Crystal; Space group; Method; Result
Ca₅YPd₆; #65; r2SCAN meta-GGA; "ωp 4.28 eV; RMS Fermi velocity 7.81 ×10⁵ m/s; interconnect figure of merit ρλ 22.7 ×10⁻¹⁶ Ω m²; minimum unscreened plasma frequency 4.12 eV; ħω_p (max) 4.42 eV; product of resistivity and electron mean free path along the most favourable axis 21.5 ×10⁻¹⁶ Ω m²"
In₈GaBi₆; #148; r²SCAN+rVV10; "ωp 4.20 eV; RMS Fermi velocity 8.05 ×10⁵ m/s; interconnect figure of merit ρλ 23.9 ×10⁻¹⁶ Ω m²; minimum unscreened plasma frequency 3.95 eV; ħω_p (max) 4.32 eV; product of resistivity and electron mean free path along the most favourable axis 21.9 ×10⁻¹⁶ Ω m²"
SrCoRuSi2; I-4m2; r2SCAN meta-GGA; "ωp 3.61 eV; RMS Fermi velocity 4.44 ×10⁵ m/s; interconnect figure of merit ρλ 17.7 ×10⁻¹⁶ Ω m²; minimum unscreened plasma frequency 3.06 eV; ħω_p (max) 4.51 eV; product of resistivity and electron mean free path along the most favourable axis 12.5 ×10⁻¹⁶ Ω m²"
Cu₃SbS₄; #31; r2SCAN meta-GGA; "ωp 0.24 eV; RMS Fermi velocity 1.65 ×10⁵ m/s; minimum unscreened plasma frequency 0.21 eV; ħω_p (max) 0.27 eV"